## diamond cubic Si (space group Fd-3m), Pt on Si's site next to interstitial Li, charge -1, spin 1, about Cs symmetry, nucleus: Pt with 4 Si at 2.32 to 2.35 Å and 1 Li at 2.45 Å, part of the defect and with the most spin
HSE06 results
remark: transition-metal guests' couplings missed their lab check; the ground state is unsure; sensitive to the k-mesh; much of the isotropic part may be the PAW potential's error; rough, as it's sensitive to the k-mesh; the orbital term is left out, and may be large
A_iso(¹⁹⁵Pt): -38.1 MHz

## HfZrO4 (space group Pc), Pt on Hf's site, polar orthorhombic phase, Hf and Zr in alternate (001) planes, charge -3, spin 1/2, about C1 symmetry, nucleus: Pt with 3 O at 2.00 to 2.26 Å, 1 Zr at 2.77 Å and 1 Hf at 2.94 Å, part of the defect and with the most spin
DD-PBE0 on HSE06 geometries results
remark: transition-metal guests' couplings missed their lab check; this charge is never the stable one; much of the isotropic part may be the PAW potential's error; the orbital term is left out, and may be large
A_iso(¹⁹⁵Pt): 3314 MHz